(110)-oriented SrMg₄ surface (No. 87), thickness t = 10.2 Å
functional: r²SCAN+SOC
density of states within about 0.2 eV of the Fermi energy: 0.724 states/eV per atom

Nb₂WMo₄ (No. 160), Sn incorporated on the Nb sublattice (SnNb) (site 1 of 2), 1 of 8 replaced
functional: AM05
density of states within about 0.4 eV of the Fermi energy: 0.553 states/eV per atom

Ti₄SiC₂Sb (No. 187), neutral Sb vacancy (VSb), cell size N_atoms = 32
functional: HSE
density of states within about 0.4 eV of the Fermi energy: 0.388 states/eV per atom

CaLa₅S₈ (No. 82)
functional: r²SCAN
length of lattice vector a: 8.727 Å
length of lattice vector c: 8.753 Å

(100)-oriented AgSnBi surface (No. 107), thickness t = 5.0 Å
functional: HSE
remark: doubtful: it includes the strain energy of another functional's geometry
specific surface energy: 0.43 J m⁻²

HfZrZn2 (P4/mmm), Na substituting for Zr, 1 in 8
functional: mBEEF
remark: doubtful: it includes the strain energy of another functional's geometry
energy of substitution: 1.69 eV

A15 V3Si (Pm-3n)
functional: MS-PBEl
density of states within about 0.4 eV of the Fermi energy: 1.209 states/eV per atom

Hf2VSnSe8 (P2/m)
functional: r²SCAN+D3(BJ)
remark: not the ground state; doubtful
net spin moment: 0.10 μB/atom

Hf₂ZrIn₃ (No. 65)
functional: r²SCAN
ΔEf: -0.32 eV atom⁻¹

scheelite-type CaMoO4 (I41/a), Zr substituting for Ca, 1 in 4
functional: GGA-PBEsol
remark: doubtful: the moment doesn't fit the electron count, so bands are partly filled on this k-mesh
total spin magnetic moment of the cell: 1.708 Bohr magnetons
largest single-site spin moment (m_max): 0.437 Bohr magnetons

KAgO₂ (No. 10)
functional: r²SCAN-L
volume: 15.8 Å^3/atom

AgAu₃In (No. 15)
functional: optB86b-vdW
density of states within about 0.4 eV of the Fermi energy: 0.291 states/eV per atom

Mg2Pt5Sb (Pbam), neutral Sb vacancy, 32-atom cell, from the pure elements
functional: AM05
remark: doubtful: it includes the strain energy of another functional's geometry
defect formation enthalpy ΔHf: 2.23 eV

BaIrGa₂ (No. 194)
functional: vdW-DF3-opt2
density of states within about 0.4 eV of the Fermi energy: 0.724 states/eV per atom

Ba₃In₂Bi₄ (No. 12)
functional: GGA-PBEsol
Debye temperature ΘD from the average sound velocity: 132.2 K

HfTi₅NbN₇ (No. 44), Mo incorporated on the Ti sublattice (MoTi) (site 5 of 5), x_Mo = 10%
functional: r²SCAN+SOC
remark: doubtful: the cells may differ in a second way, such as a distortion that only some of them made, so their differences needn't come from the stated change
density of states within about 0.4 eV of the Fermi energy: 0.398 states/eV per atom